Within BEEF-vdW, WRe4Ta2 (C2/m, No. 12) (remark: doubtful: it includes the strain energy of another functional's geometry) is found to have an energy of mixing from Ta2W5 and Ta2Re5 in the C2/m structure of -30.85 meV/atom.